First-principles data

At the r2SCAN ΔSCF on r2SCAN+rVV10 geometries level, a Xe atom (bonded to 2 F) of intact adsorbed XeF2 on clean (101) face of TiO2 in the anatase structure (adsorbed at a surface density of 0.86 × 10¹⁴ per cm²) (remark: its lab check passed, but had no case like this; at best metastable, as a reacted form is lower; less sure, as electrons probably drifted into a level that the hole pulls down) shows a Xe 3d5/2 binding energy (referenced to the vacuum level of the adsorbate-free surface, calibrated to one measured line) of 678.36 eV.